Simulation summary

When trigonal Ga2AlAs2Sb (space group P3m1) is calculated with LDA, the volume is 24.1 Å³/atom.

When Nb3Ta3PtAl (space group R3) (+2.25% biaxial strain in the (0001) plane) is calculated with PBEsol, the N(E) within ~0.2 eV of E_F is 1.310 states/eV per atom, the strain-induced change in total energy is 14.49 meV/atom and the ⟨σ_∥⟩ (tension positive) is 6.159 GPa.

When CuGaCd (space group Pmmm) (-2.25% biaxial strain in the (001) plane) is calculated with PBEsol (remark: doubtful), the strain-induced change in total energy is 15.86 meV/atom and the ⟨σ_∥⟩ (tension positive) is -5.482 GPa.

When cubic Pb2SnTiO6 (space group Fm-3m) is calculated with r²SCAN (remark: doubtful: the cell is unstable against strain in DFT), the elastic constant C11 is 317.9 GPa, the elastic constant C12 is 121.0 GPa and the elastic constant C44 is -126.9 GPa.

We ran PBE on tetragonal InBP2 (space group P-4m2) (remark: without LO-TO splitting) and found that its ω_max(Γ) is 630 1/cm.

We ran r²SCAN on hexagonal LuYO3 (space group P6_3/mmc) and found that its ρ is 6.963 g cm⁻³, its nearest-neighbor distance averaged over all atoms is 2.206 Å, its a is 3.663 Å, its unit-cell parameter c is 12.80 Å and its average nearest-neighbor distance at the 5-coordinate Y site is 2.164 Å.

We ran LDA on trigonal W4Se5Te3 (space group P3m1) and found that its electron effective mass is 0.55 m0.

We ran LDA on mohite (dicopper tin trisulfide) (biaxially strained by +2% in the (001) plane) and found that its calculated E_gap is 0.00 eV.